Calculated properties

FeScGe (I4/mmm) (ferromagnetically ordered) was studied in GGA-PBEsol, where its net spin moment equals 0.07 μ_B/atom. AgCo₇Ta₄ (R3̄m) (-3% axial strain along [11̄00] at fixed cross-section) was studied in HSEsol, where its N(E) within ~0.4 eV of E_F equals 0.546 states/eV per atom, its spin polarization near the Fermi level equals 14.19 % and its highest spin magnetic moment among all atomic sites equals 2.083 μB. Within r2SCAN+rVV10, AgPt₂Fe (P4/mmm) is found to have a net spin moment of 1.01 μ_B/atom. Within GGA-PBEsol, Cd4PbS5 (R3m) is found to have a hole effective mass (harmonic mean over directions) of 1.052 m0. Rb₃SiH₇ (P4/mbm) was studied in GGA-PBEsol, where its formation energy equals -0.21 eV per atom. W₂B (I4/mcm) (shear strain of +3.6% between the [001] and [100] directions) was studied in rev-vdW-DF2, where its calculated E_g equals 0.00 eV. In the lab, unstrained W2B (I4/mcm) shows a band gap of 0 eV (a metal, no gap). Within GGA-PBEsol, SrAu2SiS4 (I222) is found to have an electron band mass of 0.29 m0. Ti2RhNiAg2Al2 (P-4m2) was studied in PET-OMat-S (machine-learned potential), where its volume per atom equals 15.2 A^3/atom.